DFT results

| compound | method | remark | result |
|---|---|---|---|
| lone ruthenium adatom on a pseudomorphic Ta monolayer film on W(110) | r2SCAN+rVV10 | the added element's arrangement is assumed | d(ad–Ta), shortest, most stable site 2.42 Å; elevation above the unadsorbed surface's outermost atom at the energetically lowest site 1.81 Å; net Bader charge at the lowest-energy adsorption site -0.95 e; abs(μ_spin) on the adatom (Hirshfeld, lowest site) 0.00 Bohr magnetons |
| one adsorbed Cu atom on a (110)-oriented Ta substrate compressed by 3% along both in-plane directions | r2SCAN+rVV10 | - | nearest-neighbour distance to Ta at the saddle point for the most facile hop 2.52 Å; zTS − z_top(clean) for the lowest-barrier hop 2.02 Å; q_Bader(TS), lowest-barrier hop -0.38 e; Hirshfeld spin moment (absolute value) of the diffusing adatom at the top of the lowest hopping barrier 0.00 Bohr magnetons |